r²SCAN+U predicts that TaCrO4 [I41md] has a largest local moment of 2.44 Bohr magnetons, a magnetization of 0.00 T and an energy gain of the FM state over the most stable alternative spin configuration of -1 meV per magnetic atom.
r²SCAN+rVV10 gives FeMnSe2I [P2] a mean atomic volume of 26.0 A^3/atom.